Calculated properties

crystal	space group	case	method	remark	result
amorphous In-Ga oxide (In:Ga = 1:5)	-	O atom (bonded to 3 Ga; 3.06 Å from the defect) at interstitial H (charge -1; as H on metal; nearest metals Ga at 1.7 Å, In at 2.0 Å, Ga at 3.1 Å, Ga at 3.2 Å and Ga at 3.2 Å)	r2SCAN	such values missed their lab check; a learned potential made the glass; usually not the lowest form at this charge; includes a lasting rearrangement of the glass; the sign means little, as η is near 1	quadrupole coupling C_Q of ¹⁷O 3.96 MHz; field-gradient asymmetry η 0.99
amorphous ZrO2	-	reaction Zr-O + NH3 → Zr-NH2 + H-O of one molecule with one Zr-O bond, at one 2.05 Å bond picked as typical, with the attacked Zr bonded to 7 O, and the leaving O to 3 Zr at angles of 98° and 140° to the bond	rev-vdW-DF2 on r2SCAN+rVV10 geometries	barely checked against measurements; a learned potential made the glass; other bonds change too; probably about 0.2 eV too low, to judge by coupled cluster on molecules; the search is unsure in glasses with a metal; the attacked bond doesn't fully break; includes a lasting rearrangement of the glass	transition-state energy (relative to the free gas and the empty glass) 2.56 eV
wurtzite aluminum nitride	P63mc, No. 186	C incorporated on the Al sublattice (C_Al), charge +2, spin 1/2, about Cs symmetry, nucleus: Al with 4 N at 1.88 to 1.90 Å, 3.37 Å from the atom with the most spin	DD-PBE0 on HSE06 geometries	the isotropic part lacks core polarization	isotropic ²⁷Al hyperfine coupling a 0.87 MHz; axial ²⁷Al hyperfine coupling b (A∥ = a + 2b) 0.59 MHz
a-Si3N4 slab terminated by NH2 (4.3 nm⁻²) and NH (4.3 nm⁻²)	-	reaction CH3O3S* + H* → MeSO3H at a full inhibitor layer of methanesulfonic acid (bound by MeSO3H + NH2* → CH3SO3* + NH3; 3.4 per nm²), 1.16 nm² cell	transition-state theory on HSE06-D3(BJ)//r2SCAN+rVV10	r2SCAN+rVV10 missed its lab check on layers' densities and losses; a lower path may exist; its edge-sharing tetrahedra may be unusually reactive; one patch of a glass that a learned potential made; the loss may only thin the layer; the slab has a lower form	log10 of the net rate per site in s⁻¹, ignoring competing reactions (150 °C) -33.5; log10 of the net rate per site in s⁻¹, ignoring competing reactions (250 °C) -23.6; log10 of the net rate per site in s⁻¹, ignoring competing reactions (350 °C) -16.9; log10 of the net rate per site in s⁻¹, ignoring competing reactions (450 °C) -12.1
gaseous Si(OEt)3⁺	-	singlet, cation of: triethoxosilicon	ωB97X-D3(BJ)	-	Si-O distance (center to ligand) 1.564 Å; O-Si-O angle 120 degrees
rock-salt magnesia	-	Na incorporated on the Mg sublattice next to B incorporated on the Mg sublattice (Na_Mg–B_Mg), charge 0, Cs symmetry, local vibrational mode: the highest of 4	r2SCAN	-	share of the mode's kinetic energy (on the defect's B) 0.75; share of the mode's kinetic energy (on an O 1.40 Å from the defect's B, the higher in share of 2 such) 0.11; share of the mode's kinetic energy (on an O 1.40 Å from the defect's B, the lower in share of 2 such) 0.11; angle of the motion from a ⟨110⟩ direction (for the defect's B) 0 degrees
SiH3(NiPr2) on fluorinated monoclinic HfO2(001) with F_br at 7.6 nm⁻²	-	coverage 0.95 per nm², intact	r2SCAN+rVV10	one of several forms of this termination; the surface is metastable, as it has a lower form	net Bader charge on the adsorbate 0.10 e; vacuum level shift on adsorption -0.74 eV
anatase (TiO2)_8 containing 3 substitutional Ce at Ti positions	-	one quasi-random cell, stress-free, space group P1	r2SCAN+rVV10	not checked against measurements; the anatase cell is probably only metastable; the anatase cell is partly reconstructed; functionals give different forms of the anatase cell	mean bond length of Ce 2.319 Å; effective coordination number of Ce 7; mean bond length of Ti 1.906 Å; effective coordination number of Ti 4.9
β-gallia	C2/m, No. 12	N incorporated on the O sublattice next to C incorporated on the O sublattice (N_O–C_O), charge -1, on the O site with 3 Ga at 1.84 to 1.94 Å	r2SCAN	such values missed their lab check	initial-state O 1s binding-energy shift from the perfect crystal (mean over 2 atoms 2.7 Å from the defect's centre, the lower in value of 2 sorts there) -0.80 eV; initial-state O 1s binding-energy shift from the perfect crystal (mean over 2 atoms 2.7 Å from the defect's centre, the higher in value of 2 sorts there) -0.68 eV; initial-state O 1s binding-energy shift from the perfect crystal (one atom 3.4 Å from the defect's centre, the lower in value of 2 sorts there) -0.56 eV; initial-state O 1s binding-energy shift from the perfect crystal (mean over 2 atoms 3.4 Å from the defect's centre, the higher in value of 2 sorts there) -0.41 eV; initial-state O 1s binding-energy shift from the perfect crystal (mean over 2 atoms 3.7 Å from the defect's centre) -0.29 eV
AlMe3 adsorbed on fluorinated rutile TiO2(110), with 5.2 terminal F and 5.2 bridging F per nm²	-	coverage 0.87 per nm², intact	rev-vdW-DF2//r2SCAN+rVV10	not checked against measurements; the gap nearly closes, so it's sensitive to the cell and method; depends on the slab's thickness; the surface is metastable, as it has a lower form; at best metastable, as a reacted form is lower in r2SCAN+rVV10	adsorption energy (against half a free Al2Me6 molecule) 0.08 eV
a-InZnO (In:Zn = 1:1)	-	O atom (bonded to 1 In and 3 Zn; 3.02 Å from the defect) at interstitial H (charge -1; as a hydroxyl; nearest metals Zn at 2.5 Å, Zn at 2.5 Å, Zn at 2.6 Å, In at 2.6 Å and In at 2.6 Å)	LAK on r2SCAN geometries	such values missed their lab check; a learned potential made the glass; metals trap two of the electrons, and in HSE06 such forms are almost never as stable as charge +1	quadrupole coupling C_Q of ¹⁷O -1.56 MHz
gaseous ZnH(OH)	-	name: hydrido(hydroxo)zinc	r2SCAN-D4//ωB97X-D3(BJ)	not checked against measurements; the ion is at best metastable	adiabatic electron affinity -0.05 eV; anion vertical detachment energy 0.66 eV
uncovered W(110) vs. NH2/NH-terminated amorphous Si3N4 (4.3 and 4.3 per nm² respectively)	-	initial uptake of HfI4 after the inhibitor bis(dimethylamino)dimethylsilane (100 Pa; a full layer wherever it stays), precursor at 10 Pa	transition-state theory on optB88-vdW//r2SCAN+rVV10 (no better than guessing on published processes)	r2SCAN+rVV10 missed its lab check on sticking probabilities; first steps on ideal surfaces, not a film's selectivity; one patch of a glass that a learned potential made; the limits are for a further step that takes 1 s or no time; the slab has a lower form; this approach missed its lab check on selectivity; uptake on Si3N4 may be too high; uptake on W(110) is rough	lower limit of log10 of the uptake rate on W(110) over that on Si3N4 (150 °C) -15.8; lower limit of log10 of the uptake rate on W(110) over that on Si3N4 (250 °C) -13.7; lower limit of log10 of the uptake rate on W(110) over that on Si3N4 (350 °C) -12.2; upper limit of log10 of the uptake rate on W(110) over that on Si3N4 (150 °C) -7.8; upper limit of log10 of the uptake rate on W(110) over that on Si3N4 (250 °C) -7.3; upper limit of log10 of the uptake rate on W(110) over that on Si3N4 (350 °C) -6.9
one Re atom on free-standing monolayer 1H-WS2 with one W vacancy	-	where it lands	r2SCAN+rVV10	-	Bader charge of Re 1.04 e; shortest Re-S distance 2.38 Å; shortest Re-W distance 3.18 Å
low-density amorphous InGaZnO4 (4.75 g/cm³)	-	O atom (bonded to 2 In and 2 Ga; 3.10 Å from the defect) at an O vacancy holding one H (charge -1; as H on metal; the missing O was bonded to 3 In; nearest metals In at 1.6 Å, In at 1.9 Å, In at 2.1 Å, Zn at 3.0 Å and Zn at 3.3 Å)	LAK on r2SCAN geometries	such values missed their lab check; a learned potential made the glass; it may ionize in a larger cell; metals trap two of the electrons, and in HSE06 such forms are almost never as stable as charge +1	quadrupole coupling C_Q of ¹⁷O -2.28 MHz
the reaction SiH3I* → SiH3* + I* on Si-terminated IrSi(011) (axes b < a < c)	-	-	rev-vdW-DF2	this method missed its lab check; the saddle has no imaginary mode on a rigid slab; it probably has a faster way to split; the saddle is mainly another motion than the bond's breaking	activation barrier from the adsorbed reactant 0.04 eV; energy of the transition state relative to the gas-phase reactant -0.54 eV
ALD surface step NH3* + O* → NH2* + OH* on Rh(111) with 9.9 nm⁻² of preadsorbed O	-	1.01 nm² cell	r2SCAN+rVV10//rev-vdW-DF2	the same calculation in rev-vdW-DF2 missed its lab check on clean surfaces' barriers; the layer rearranges into a higher form than its reference, and a lower one may exist; the search may have missed a lower arrangement of the layer; the slab's lower magnetic state isn't used	activation barrier from the separately adsorbed reactants 1.34 eV; reverse activation barrier from the separately adsorbed products 0.80 eV; energy of the transition state less that on the clean surface, both relative to the gas 1.51 eV
Si(100)-(2×1) with two H atoms per dimer, one at each end	-	O atom (in C4H10AlO; bonded to C and Al) of the adsorbed product of the step Si-H* + AlMe2(OiPr) → Si-AlMe(OiPr)* + CH4, coverage 0.85 per nm²	r2SCAN ΔSCF on r2SCAN+rVV10 geometries	not checked against measurements; the product may have lower forms	core-level O 1s binding-energy shift (relative to O bonded to C and Al in gaseous AlMe2(OiPr)) -1.02 eV; initial-state part of the O 1s shift (relative to O bonded to C and Al in gaseous AlMe2(OiPr)) 0.47 eV; final-state (screening) part of the O 1s shift (relative to O bonded to C and Al in gaseous AlMe2(OiPr)) -1.49 eV
Ru (0001), bare	-	triethylaluminium adsorbed on a full inhibitor layer of aniline (bound by aniline → C6H6N* + ½ H2; 1.9 per nm²), 1.57 nm² cell, gas at 10 Pa	transition-state theory on r2SCAN+rVV10	not checked against measurements; with estimated vibrations	log10 of the equilibrium fractional coverage by the intact molecule, ignoring reactions (250 °C) 0.0
paratellurite (tellurium dioxide)	-	As incorporated on the O sublattice (As_O)	DD-RSH-CAM	a further charge may be stable; this method missed its lab check	highest stable charge 3 e; lowest stable charge -1 e
α-quartz GeO2	P3121	S on O's site, charge 0, atom: O with 2 Ge at 1.75 Å, 3.0 Å from the defect	r2SCAN ΔSCF	such values missed their lab check	core-level O 1s binding-energy shift (relative to the perfect crystal) -0.23 eV; initial-state part of the O 1s shift (relative to the perfect crystal) -0.17 eV; final-state (screening) part of the O 1s shift (relative to the perfect crystal) -0.06 eV
bare W(110)	-	reaction WCl5 → WCl5* (between the inhibitors) at a full inhibitor layer of butanethiol (bound by BuSH → C4H9* + S* + ½ H2; 2.7 per nm²), 1.48 nm² cell	rev-vdW-DF2//r2SCAN+rVV10	not checked against measurements; the inhibitors move aside, over an unknown barrier; the top may be a constrained point on the way into the layer	transition-state energy (relative to the separated reactants) -0.98 eV
otherwise clean Si(001)-2×1	-	reaction F* + H* → HF(g) (recombinative desorption) at the two atoms of one dimer (Si-F and Ge-H), 2.36 nm² cell	rev-vdW-DF2//r2SCAN+rVV10	r2SCAN+rVV10 missed its lab check on barriers	activation barrier 2.17 eV; reverse barrier (from the adsorbed products) 0.12 eV; overall barrier (largest rise from any state to a later one, desorption included) 2.30 eV
single Cu adatom on α-cristobalite SiO2(101) with 4.9 Si-CH3 per nm²	-	unreacted with the surface	rev-vdW-DF2	the same calculation in r2SCAN+rVV10 missed its lab check	binding energy against the free atom (positive if bound) 0.26 eV
Sn-doped ZnO (P63mc, 6.25% of Zn sites substituted, 2.6×10²¹ cm⁻³)	-	periodic array of neutral dopants, at the undoped r2SCAN lattice, no spin-orbit coupling	TASK on r2SCAN geometries	not checked against measurements	shift on doping of the lowest level into which the valence band edge splits -0.506 eV; spectral weight of the lowest level into which the valence band edge splits 7 %; shift on doping of the second-lowest level into which the valence band edge splits 0.082 eV; spectral weight of the second-lowest level into which the valence band edge splits 74 %
bare Mo(110)	-	C atom (bonded to 3 H and C; C-C 1.52 Å) of intact adsorbed ZnEt2, coverage 0.89 per nm²	PBEsol ΔSCF on r2SCAN+rVV10 geometries	its lab check passed, but had no case like this; at best metastable, as a reacted form is lower	core-level C 1s binding energy (from the Fermi level, calibrated to one measured line) 284.47 eV
fragmentation Ta(NH)Cl(a) → TaCl(a) + NH(a) on (10-11)-oriented ε-TaN with nitrogen termination	-	-	r2SCAN+rVV10//rev-vdW-DF2	the same calculation in rev-vdW-DF2 missed its lab check; the saddle has no imaginary mode on a rigid slab	activation barrier from the adsorbed reactant 0.88 eV
V_O defect in amorphous In-Ga-Zn oxide, In/Ga/Zn = 1/3/6	-	mean over sites	HSE06	a learned potential made the glass; not checked against measurements; the RPA puts such levels lower in energy; some of its traps are shallow in r2SCAN, and may ionise in a larger cell	transition level below conduction band (+2/0) 0.10 eV; transition level below conduction band (+2/0, after any downhill hop at each charge) 0.03 eV; transition level below conduction band (+2/0, with both charges kept at one site) 0.25 eV
anatase TiO2 with 1 W for Ti and 2 N for O in 8 formula units	-	lowest arrangement found, stress-free, space group Cm, the ideal anatase cell's axes a ≤ b	PBEsol on r2SCAN+rVV10 geometries	not checked against measurements	mean Born effective charge of O along a -3.59 e; mean Born effective charge of O along b -2.90 e; mean Born effective charge of O along c -2.91 e; mean Born effective charge of N along a -1.04 e; mean Born effective charge of N along b -5.53 e; mean Born effective charge of N along c -2.62 e
SiIN(C(CH3)(NCH3))(CH3) adsorbed on Ru/Si-terminated CsCl-type RuSi(110)	-	-	rev-vdW-DF2	-	Si-I bond length within the adsorbate 2.56 Å
amorphous 1:3:2 indium-gallium-zinc oxide	-	O atom (bonded to 1 In, 1 Ga and 1 Zn; 2.94 Å from the defect) at interstitial H (charge -1; as H on metal; nearest metals Ga at 1.6 Å, Ga at 2.4 Å, Zn at 2.4 Å, Ga at 2.8 Å and Zn at 2.9 Å)	r2SCAN	such values missed their lab check; a learned potential made the glass; usually not the lowest form at this charge; includes a lasting rearrangement of the glass	quadrupole coupling C_Q of ¹⁷O 5.32 MHz; field-gradient asymmetry η 0.48
gas-phase dissociative ionization e⁻ + tBuCHO → (CH3)3CCO + H⁺ + 2 e⁻	-	parent molecule: 2,2-dimethylpropanal	r2SCAN-D4//ωB97X-D3(BJ)	-	thermochemical threshold energy at 0 K 17.22 eV